Computed values

r2SCAN meta-GGA predicts that the (0 1 0) facet of BaVSn2F8 (No. 2) (d_slab = 11.0 Å) has an electron affinity (EA) of 2.2 eV.
r2SCAN meta-GGA predicts that the (1 0 0) facet of CaAgAsO4 (No. 82) (d_slab = 5.6 Å) has an electron affinity (EA) of 3.4 eV.
HSE06 hybrid DFT gives the (100) surface of Sn2HgS3 (I4/mmm) (3.9 Å film) an electron affinity (EA) of 3.7 eV.
GGA-PBEsol predicts that the (1 0 0) facet of SrSnS2 (No. 11) (d_slab = 8.4 Å) has an electron affinity (EA) of 3.2 eV.
r2SCAN meta-GGA predicts that the (100) surface of Sr2AlBiO6 (I4/m) (11.1 Å film) has an electron affinity (EA) of 5.5 eV.
TASK predicts that a sheet of ZrSe2I2 has an electron affinity (EA) of 4.1 eV.
HSE06 hybrid DFT gives the (1 0 0) facet of CuIrS2 (No. 10) (d_slab = 11.8 Å) an electron affinity (EA) of 2.8 eV.
r2SCAN-L gives a (110) film of Ga2NP (about 9 Å thick (on the ordered crystal's own axes), with As for the outermost P) an electron affinity (EA) of 3.8 eV.
HSE06 hybrid DFT predicts that the (11-20) facet of Mg2CdHgSe4 (No. 156) (d_slab = 4.3 Å) has an electron affinity (EA) of 3.4 eV.
r2SCAN+D4 predicts that the (1 0 0) facet of Ba2Sr2P2O (No. 139) (d_slab = 9.6 Å) has an electron affinity (EA) of 1.3 eV.
HISS predicts that the (11-20) surface of In3Ga2As2Sb3 (R3m) (8.8 Å film) has an electron affinity (EA) of 3.7 eV.
r2SCAN meta-GGA gives the (1 0 0) facet of ordered Mg0.4Zn0.6S (No. 119) (d_slab = 7.7 Å) an electron affinity (EA) of 3.2 eV.
HISS predicts that the (0 0 1) facet of Ge2Si (No. 5) (12.1 Å thick hydrogen-passivated film) has an electron affinity (EA) of 3.3 eV.
HSE06 hybrid DFT gives the (10-11) facet of MgZn2N2 (No. 164) (d_slab = 10.2 Å) an electron affinity (EA) of 3.0 eV.
r2SCAN meta-GGA gives a neutral Se-site vacancy (3-fold site) in a sheet of Bi2SSe2 (supercell of 35 atoms) (remark: doubtful) an electron affinity (EA) of 5.1 eV.
r2SCAN meta-GGA predicts that the (1 1 0) facet of KNa2Sb (No. 225) (d_slab = 10.9 Å) has an electron affinity (EA) of 2.3 eV. As measured, KNa2Sb (cubic, Fm-3m) has an electron affinity of 1 eV (p-type).